Simulation summary

crystal; space group; functional; Pt d-projected density of states at the Fermi level [per eV per Pt atom]
LaPtSi2; Cmcm, orthorhombic; r2SCAN; 0.169